First-principles data

crystal & case & theory & remark & result \\
\hline
MFM capacitor at V = 0 (film: Pca21 ZrO₂ (111), both electrodes: Ru (0001)) & 10 cation layers thick, hcp Ru strained to match the film, abrupt interfaces, single domain, polarization relative to cubic fluorite & LDA on r2SCAN+rVV10 geometries & the same calculation in HSE06 missed its lab check & electron Schottky barrier height with polarization pointing away from the interface 1.34 eV; φ_Bn at the interface where P points from the film into the electrode 1.56 eV; hole barrier Φ_h at the interface with negative bound polarization charge 2.44 eV; φ_Bp at the interface where P points from the film into the electrode 2.22 eV \\
a shorted capacitor of tetragonal (P4mm) PbTiO3 (001) between Ag(001) electrodes & 16 cation planes thick, ending in TiO2 below and PbO above, fcc Ag strained to fit the film, abrupt single-domain model, polarized toward the top interface, reached by spontaneous reversal from the opposite polarity & PBEsol on r2SCAN+rVV10 geometries & the same calculation in HSE06 missed its lab check; the electrode is strained by up to 5.0%; sensitive to the k-mesh; a band edge is near the Fermi level in r2SCAN+rVV10, so carriers may spill into the film & electron Schottky barrier height with polarization pointing away from the interface 0.90 eV; φ_Bn at the interface where P points from the film into the electrode 0.09 eV; hole barrier Φ_h at the interface with negative bound polarization charge 0.75 eV; φ_Bp at the interface where P points from the film into the electrode 1.56 eV \\
a shorted capacitor of wurtzite ZnO (0001) between Ag(111) electrodes & 8 cation planes thick, fcc Ag strained to fit the film, abrupt single-domain model & RPBE on r2SCAN+rVV10 geometries & the same calculation in HSE06 missed its lab check; sensitive to the k-mesh; a band edge is near the Fermi level in r2SCAN+rVV10, so carriers may spill into the film & electron Schottky barrier height with polarization pointing away from the interface -0.13 eV; φ_Bn at the interface where P points from the film into the electrode -0.44 eV; hole barrier Φ_h at the interface with negative bound polarization charge 1.05 eV; φ_Bp at the interface where P points from the film into the electrode 1.36 eV \\
MFM capacitor at V = 0 (film: Pca21 ZrO₂ (001), both electrodes: Mo (110)) & 8 cation planes thick, bcc Mo strained to fit the film, abrupt single-domain model, polarization counted from cubic fluorite, with 1/2 H added for each outermost cation at its top interface, polarized toward the top interface & TASK on r2SCAN+rVV10 geometries & the same calculation in HSE06 missed its lab check & electron Schottky barrier height with polarization pointing away from the interface 1.71 eV; φ_Bn at the interface where P points from the film into the electrode 1.59 eV; hole barrier Φ_h at the interface with negative bound polarization charge 3.41 eV; φ_Bp at the interface where P points from the film into the electrode 3.53 eV \\
a shorted capacitor of polar (Pca21) HfO2 (001) between W(110) electrodes & 8 cation planes thick, bcc W strained to fit the film, abrupt single-domain model, polarization counted from cubic fluorite, with 1/2 H added for each outermost cation at its top interface, polarized away from the top interface & PBEsol on r2SCAN+rVV10 geometries & the same calculation in HSE06 missed its lab check & electron Schottky barrier height with polarization pointing away from the interface 1.72 eV; φ_Bn at the interface where P points from the film into the electrode 2.02 eV; hole barrier Φ_h at the interface with negative bound polarization charge 2.67 eV; φ_Bp at the interface where P points from the film into the electrode 2.37 eV \\
wurtzite Al₀.₆₇Sc₀.₃₃N(0001) film sandwiched between two Mo(110) electrodes under short-circuit boundary conditions & 8 cation planes thick, ordered alloy with zigzag chains of the rarer cation, bcc Mo strained to fit the film, single domain, with Si in place of all the outermost cations at its top interface, polarized away from the top interface & PBEsol on r2SCAN+rVV10 geometries & the same calculation in HSE06 missed its lab check; an interface reacted & electron Schottky barrier height with polarization pointing away from the interface 0.56 eV; φ_Bn at the interface where P points from the film into the electrode 1.09 eV; hole barrier Φ_h at the interface with negative bound polarization charge 2.13 eV; φ_Bp at the interface where P points from the film into the electrode 1.60 eV \\
a shorted capacitor of polar (Pca21) Hf0.5Zr0.5O2 (001) on Ti-ended TiN(111) and under Al(111) & 8 cation planes thick, ordered alloy, rock-salt TiN and fcc Al strained to fit the film, abrupt single-domain model, polarization counted from cubic fluorite, polarized toward the top interface & TASK on r2SCAN+rVV10 geometries & the same calculation in HSE06 missed its lab check; the top electrode is strained by up to 6.9%; an electrode reconstructed & electron Schottky barrier height with polarization pointing away from the interface 1.31 eV; φ_Bn at the interface where P points from the film into the electrode 2.10 eV; hole barrier Φ_h at the interface with negative bound polarization charge 4.04 eV; φ_Bp at the interface where P points from the film into the electrode 3.26 eV \\
shorted metal/AlN/metal structure ((0001)-oriented wurtzite film, Ru(0001) electrodes) & 16 cation planes thick, hcp Ru strained to fit the film, abrupt single-domain model & PBEsol on r2SCAN+rVV10 geometries & the same calculation in HSE06 missed its lab check; sensitive to the k-mesh & electron Schottky barrier height with polarization pointing away from the interface 2.54 eV; φ_Bn at the interface where P points from the film into the electrode 2.70 eV; hole barrier Φ_h at the interface with negative bound polarization charge 1.68 eV; φ_Bp at the interface where P points from the film into the electrode 1.53 eV \\
hexagonal wurtzite Zn₀.₆₇Mg₀.₃₃O(0001) slab between the N-terminated (111) surfaces of two ZrN electrodes shorted together & film thickness 8 cation planes, less abundant cation ordered in zigzag chains, rock-salt-structured ZrN strained in-plane to match the film, atomically sharp interfaces, single-domain state & PBEsol with a finer k-mesh on r2SCAN+rVV10 geometries & the same calculation in HSE06 missed its lab check; an electrode reconstructed; a band edge is near the Fermi level in r2SCAN+rVV10, so carriers may spill into the film & electron Schottky barrier height with polarization pointing away from the interface 0.58 eV; φ_Bn at the interface where P points from the film into the electrode 0.01 eV; hole barrier Φ_h at the interface with negative bound polarization charge 1.06 eV; φ_Bp at the interface where P points from the film into the electrode 1.62 eV \\
MFM capacitor at V = 0 (film: Pca21 HfO₂ (001), both electrodes: Mo (110)) & 10 cation layers thick, bcc Mo strained to match the film, single domain with abrupt interfaces, polarization relative to cubic fluorite & HSE06 band edges on the r2SCAN+rVV10 line-up & this method missed its lab check & electron Schottky barrier height with polarization pointing away from the interface 2.35 eV; φ_Bn at the interface where P points from the film into the electrode 2.79 eV; hole barrier Φ_h at the interface with negative bound polarization charge 3.80 eV; φ_Bp at the interface where P points from the film into the electrode 3.35 eV \\
short-circuited Rh(111)/Hf₀.₅Zr₀.₅O₂(111)/Rh(111) capacitor with the film in the ferroelectric Pca2_1 phase & 6 cation planes thick, ordered alloy, fcc Rh strained to fit the film, abrupt single-domain model, polarization counted from cubic fluorite, with 1/2 O added and 1/2 H added for each outermost cation at its top interface, polarized toward the top interface & LDA on r2SCAN+rVV10 geometries & the same calculation in HSE06 missed its lab check & electron Schottky barrier height with polarization pointing away from the interface 1.81 eV; φ_Bn at the interface where P points from the film into the electrode 2.18 eV; hole barrier Φ_h at the interface with negative bound polarization charge 2.16 eV; φ_Bp at the interface where P points from the film into the electrode 1.79 eV \\
a shorted capacitor of tetragonal (P4mm) PbZr0.5Ti0.5O3 (001) between TiN(001) electrodes & 16 cation planes thick, ending in (Zr,Ti)O2 below and PbO above, ordered alloy, rock-salt TiN strained to fit the film, abrupt single-domain model, polarized toward the top interface & r2SCAN+rVV10 & the same calculation in HSE06 missed its lab check; the electrode is strained by up to 5.5%; sensitive to spin & electron Schottky barrier height with polarization pointing away from the interface 0.36 eV; φ_Bn at the interface where P points from the film into the electrode 0.42 eV; hole barrier Φ_h at the interface with negative bound polarization charge 2.45 eV; φ_Bp at the interface where P points from the film into the electrode 2.38 eV \\
(001)-oriented polar orthorhombic ZrO₂ (space group Pca2_1) between short-circuited titanium-terminated TiN(111) electrodes & 8 cation planes thick, rock-salt TiN strained to fit the film, abrupt single-domain model, polarization counted from cubic fluorite, with 1/2 O removed and 1/2 N added for each outermost cation at its top interface, polarized away from the top interface & LDA on r2SCAN+rVV10 geometries & the same calculation in HSE06 missed its lab check; a band edge is near the Fermi level in r2SCAN+rVV10, so carriers may spill into the film; electrons in the film probably pin an interface's barrier & electron Schottky barrier height with polarization pointing away from the interface 0.80 eV; φ_Bn at the interface where P points from the film into the electrode 0.23 eV; hole barrier Φ_h at the interface with negative bound polarization charge 3.02 eV; φ_Bp at the interface where P points from the film into the electrode 3.59 eV \\
tetragonal (P4mm) PbTiO₃(001) sandwiched between short-circuited Pt(001) electrodes & N = 17 cation planes, PbO-terminated, fcc Pt with the film's in-plane lattice constant, sharp-interface single-domain model, Ba on all terminal cation sites of the top interface, P oriented from the bottom interface toward the top & LDA on r2SCAN+rVV10 geometries & the same calculation in HSE06 missed its lab check; carriers spilled into the film in r2SCAN+rVV10, so barriers and fields reflect a pinned band edge, not the interface & electron Schottky barrier height with polarization pointing away from the interface 0.94 eV; φ_Bn at the interface where P points from the film into the electrode -0.20 eV; hole barrier Φ_h at the interface with negative bound polarization charge 0.65 eV; φ_Bp at the interface where P points from the film into the electrode 1.78 eV \\
a shorted capacitor of polar (Pca21) Hf0.5Zr0.5O2 (001) between RuAl(110) electrodes & 8 cation planes thick, ordered alloy, CsCl-type RuAl strained to fit the film, abrupt single-domain model, polarization counted from cubic fluorite, with 1/2 F added for each outermost cation at its top interface, polarized away from the top interface & PBEsol on r2SCAN+rVV10 geometries & the same calculation in HSE06 missed its lab check & electron Schottky barrier height with polarization pointing away from the interface 1.32 eV; φ_Bn at the interface where P points from the film into the electrode 1.48 eV; hole barrier Φ_h at the interface with negative bound polarization charge 2.72 eV; φ_Bp at the interface where P points from the film into the electrode 2.57 eV \\
W(110)/Al₀.₆₇Sc₀.₃₃N(0001)/Mo(110) capacitor, listed top to bottom, with wurtzite Al₀.₆₇Sc₀.₃₃N, short-circuited & 8 cation planes thick, ordered alloy with zigzag chains of the rarer cation, bcc Mo and bcc W strained to fit the film, abrupt single-domain model, polarized toward the top interface & TASK on r2SCAN+rVV10 geometries & the same calculation in HSE06 missed its lab check & electron Schottky barrier height with polarization pointing away from the interface 1.43 eV; φ_Bn at the interface where P points from the film into the electrode 1.88 eV; hole barrier Φ_h at the interface with negative bound polarization charge 2.57 eV; φ_Bp at the interface where P points from the film into the electrode 2.12 eV \\
ferroelectric t-PbZr₀.₅Ti₀.₅O₃(001) (space group P4mm) between O-terminated RuO₂(101) electrodes in short circuit & 11 cation planes thick, ending in (Zr,Ti)O2, ordered alloy, rutile RuO2 strained to fit the film, abrupt single-domain model & spin-polarized r2SCAN+rVV10 on geometries relaxed without spin & the same calculation in HSE06 missed its lab check; the electrode is strained by up to 5.5%; an electrode reconstructed; sensitive to spin & electron Schottky barrier height with polarization pointing away from the interface 2.34 eV; φ_Bn at the interface where P points from the film into the electrode 1.06 eV; hole barrier Φ_h at the interface with negative bound polarization charge 0.50 eV; φ_Bp at the interface where P points from the film into the electrode 1.77 eV \\
tetragonal (P4mm) KNbO₃(001) sandwiched between short-circuited Ir(001) electrodes & film: 16 cation layers, terminations: NbO₂ (bottom) and KO (top), electrodes: fcc Ir strained to the film, model: abrupt single-domain, polarization: up, spontaneously reversed from down & HSE06 band edges on the r2SCAN+rVV10 line-up & this method missed its lab check; sensitive to the k-mesh; a band edge is near the Fermi level in r2SCAN+rVV10, so carriers may spill into the film & electron Schottky barrier height with polarization pointing away from the interface 0.46 eV; φ_Bn at the interface where P points from the film into the electrode 0.17 eV; hole barrier Φ_h at the interface with negative bound polarization charge 2.46 eV; φ_Bp at the interface where P points from the film into the electrode 2.74 eV \\
(001)-oriented polar orthorhombic Hf₀.₅Zr₀.₅O₂ (space group Pca2_1) between short-circuited titanium-terminated TiN(111) electrodes & N = 8 cation planes, ordered alloy, strained rock-salt TiN fitted to the film, atomically sharp single-domain model, polarization referenced to cubic fluorite, 1/6 O removed for every outermost cation at the top interface, polarization directed away from the top interface & LDA on r2SCAN+rVV10 geometries & the same calculation in HSE06 missed its lab check; the film became distorted at an interface & electron Schottky barrier height with polarization pointing away from the interface 0.72 eV; φ_Bn at the interface where P points from the film into the electrode 0.29 eV \\
short-circuited CoSi₂(001)/Hf₀.₅Zr₀.₅O₂(001)/CoSi₂(001) capacitor with a ferroelectric Pca2_1 film and Si-terminated electrodes & 8 cation planes thick, ordered alloy, fluorite-type CoSi2 strained to fit the film, abrupt single-domain model, polarization counted from cubic fluorite, with 1/2 O removed and 1/2 N added for each outermost cation at its top interface, polarized away from the top interface & r2SCAN+rVV10 & the same calculation in HSE06 missed its lab check; the electrode is strained by up to 5.1% & electron Schottky barrier height with polarization pointing away from the interface 1.52 eV; φ_Bn at the interface where P points from the film into the electrode 1.53 eV; hole barrier Φ_h at the interface with negative bound polarization charge 3.06 eV; φ_Bp at the interface where P points from the film into the electrode 3.05 eV \\
wurtzite Zn₀.₆₇Mg₀.₃₃O(0001) capacitor with Ti-terminated TiB₂(0001) electrodes under short-circuit boundary conditions & 8 cation monolayers, ordered supercell with zigzag chains of the less abundant cation, AlB₂-type TiB₂ strained to match the film in-plane, single-domain & HSE06 band edges on the r2SCAN+rVV10 line-up & this method missed its lab check; the electrode is strained by up to 7.3%; an interface reacted; carriers spilled into the film in r2SCAN+rVV10, so barriers and fields reflect a pinned band edge, not the interface & electron Schottky barrier height with polarization pointing away from the interface -0.84 eV; φ_Bn at the interface where P points from the film into the electrode 0.90 eV; hole barrier Φ_h at the interface with negative bound polarization charge 4.26 eV; φ_Bp at the interface where P points from the film into the electrode 2.52 eV \\
a shorted capacitor of wurtzite Al0.67Sc0.33N (0001) between Pt(111) electrodes & 8 cation planes thick, ordered alloy with zigzag chains of the rarer cation, fcc Pt strained to fit the film, abrupt single-domain model, with 1 N removed and 1 O added for each outermost cation at its top interface, polarized away from the top interface & LDA on r2SCAN+rVV10 geometries & the same calculation in HSE06 missed its lab check & electron Schottky barrier height with polarization pointing away from the interface 1.47 eV; φ_Bn at the interface where P points from the film into the electrode 1.82 eV; hole barrier Φ_h at the interface with negative bound polarization charge 1.38 eV; φ_Bp at the interface where P points from the film into the electrode 1.03 eV \\
MFM capacitor of tetragonal (P4mm) PbTiO₃ (001) with its Ni-terminated NiAl(001) top and bottom electrodes shorted & 16 cation planes, lower termination TiO₂, upper termination PbO, CsCl-structured NiAl electrodes epitaxially strained to the film, no intermixing, single domain, P away from the lower interface & r2SCAN+rVV10 & the same calculation in HSE06 missed its lab check & electron Schottky barrier height with polarization pointing away from the interface 1.03 eV; φ_Bn at the interface where P points from the film into the electrode 0.46 eV; hole barrier Φ_h at the interface with negative bound polarization charge 1.00 eV; φ_Bp at the interface where P points from the film into the electrode 1.56 eV \\
a shorted capacitor of wurtzite GaN (0001) between VO2-ended SrVO3(001) electrodes & 8 cation planes thick, cubic perovskite SrVO3 strained to fit the film, abrupt single-domain model & LDA on r2SCAN+rVV10 geometries & the same calculation in HSE06 missed its lab check; an electrode reconstructed; sensitive to spin; a band edge is near the Fermi level in r2SCAN+rVV10, so carriers may spill into the film; in GaN, electron barriers came out too high and hole barriers too low & electron Schottky barrier height with polarization pointing away from the interface 1.28 eV; φ_Bn at the interface where P points from the film into the electrode -0.19 eV; hole barrier Φ_h at the interface with negative bound polarization charge 0.70 eV; φ_Bp at the interface where P points from the film into the electrode 2.17 eV \\
shorted capacitor of tetragonal (P42/nmc) HfO2 (100) between RuAl(110) electrodes & 8 cation planes thick, clamped to the polar phase's lattice, pseudocubic indices, fourfold axis in the plane along the polar phase's long axis, CsCl-type RuAl strained to fit the film, abrupt single-domain model & RPBE on r2SCAN+rVV10 geometries & the same calculation in HSE06 missed its lab check; the film's middle turned polar & mean of the top- and bottom-electrode barrier heights for electrons 1.42 eV; hole injection barrier averaged over the top and bottom electrodes 3.16 eV \\
FE BaTiO₃ (tetragonal, P4mm, (001) orientation) contacted on both sides by VN(001) electrodes shorted together & 16 cation planes thick, ending in TiO2 below and BaO above, rock-salt VN strained to fit the film, abrupt single-domain model, polarized toward the top interface & HSE06 band edges on the r2SCAN+rVV10 line-up & this method missed its lab check; carriers spilled into the film in r2SCAN+rVV10, so barriers and fields reflect a pinned band edge, not the interface & electron Schottky barrier height with polarization pointing away from the interface 0.24 eV; φ_Bn at the interface where P points from the film into the electrode 0.33 eV; hole barrier Φ_h at the interface with negative bound polarization charge 3.09 eV; φ_Bp at the interface where P points from the film into the electrode 3.00 eV \\
(001)-oriented polar orthorhombic HfO₂ (space group Pca2_1) between short-circuited titanium-terminated TiN(111) electrodes & 8 cation planes thick, rock-salt TiN strained to fit the film, abrupt single-domain model, polarization counted from cubic fluorite, with 1/2 O removed for each outermost cation at its top interface, polarized away from the top interface & HSE06 band edges on the r2SCAN+rVV10 line-up & this method missed its lab check & electron Schottky barrier height with polarization pointing away from the interface 1.68 eV; φ_Bn at the interface where P points from the film into the electrode 1.69 eV; hole barrier Φ_h at the interface with negative bound polarization charge 4.46 eV; φ_Bp at the interface where P points from the film into the electrode 4.45 eV \\
tetragonal-phase (P4mm) BaTiO₃ (001) capacitor with a SrO-ended SrRuO₃(001) lower electrode and an Ir(001) upper electrode, shorted & 17 cation planes with TiO₂ terminal layers, cubic perovskite SrRuO₃ plus fcc Ir taking the film's in-plane lattice constant, abrupt single-domain, final polarization downward from spontaneous switching of the opposite starting polarity & HSE06 band edges on the r2SCAN+rVV10 line-up & this method missed its lab check; sensitive to spin; a band edge is near the Fermi level in r2SCAN+rVV10, so carriers may spill into the film & electron Schottky barrier height with polarization pointing away from the interface 0.83 eV; φ_Bn at the interface where P points from the film into the electrode 0.58 eV; hole barrier Φ_h at the interface with negative bound polarization charge 2.49 eV; φ_Bp at the interface where P points from the film into the electrode 2.74 eV \\
a shorted capacitor of polar (Pca21) Hf0.5Zr0.5O2 (001) between W(110) electrodes & 8 cation planes thick, ordered alloy, bcc W strained to fit the film, abrupt single-domain model, polarization counted from cubic fluorite, with Mo in place of all the outermost cations and 1 O added for each outermost cation at its top interface, polarized away from the top interface & r2SCAN+rVV10 & the same calculation in HSE06 missed its lab check; sensitive to spin & electron Schottky barrier height with polarization pointing away from the interface 2.21 eV; φ_Bn at the interface where P points from the film into the electrode 2.04 eV; hole barrier Φ_h at the interface with negative bound polarization charge 2.42 eV; φ_Bp at the interface where P points from the film into the electrode 2.59 eV \\
a shorted capacitor of polar (Pca21) ZrO2 (001) between W(110) electrodes & 8 cation planes thick, bcc W strained to fit the film, abrupt single-domain model, polarization counted from cubic fluorite, with 1 O added for each outermost cation at its top interface, polarized toward the top interface & HSE06 band edges on the r2SCAN+rVV10 line-up & this method missed its lab check & electron Schottky barrier height with polarization pointing away from the interface 1.93 eV; φ_Bn at the interface where P points from the film into the electrode 1.70 eV; hole barrier Φ_h at the interface with negative bound polarization charge 3.62 eV; φ_Bp at the interface where P points from the film into the electrode 3.85 eV \\
a shorted capacitor of polar (Pca21) Hf0.5Zr0.5O2 (001) between O-ended RuO2(100) electrodes & 8 cation planes thick, ordered alloy, rutile RuO2 strained to fit the film, abrupt single-domain model, polarization counted from cubic fluorite, with 1/2 H added for each outermost cation at its top interface, polarized away from the top interface & HSE06 band edges on the r2SCAN+rVV10 line-up & this method missed its lab check; sensitive to spin & electron Schottky barrier height with polarization pointing away from the interface 3.55 eV; φ_Bn at the interface where P points from the film into the electrode 2.42 eV; hole barrier Φ_h at the interface with negative bound polarization charge 2.20 eV; φ_Bp at the interface where P points from the film into the electrode 3.32 eV \\
MFM capacitor at V = 0 (film: Pca21 Hf₀.₅Zr₀.₅O₂ (111), both electrodes: Ru (0001)) & 6 cation planes thick, ordered alloy, hcp Ru strained to fit the film, single domain, polarization counted from cubic fluorite, with Ga in place of all the outermost cations and 1/2 O removed for each outermost cation at its top interface, polarized toward the top interface & RPBE on r2SCAN+rVV10 geometries & the same calculation in HSE06 missed its lab check; an interface reacted & electron Schottky barrier height with polarization pointing away from the interface 1.66 eV; φ_Bn at the interface where P points from the film into the electrode 2.46 eV; hole barrier Φ_h at the interface with negative bound polarization charge 2.46 eV; φ_Bp at the interface where P points from the film into the electrode 1.67 eV \\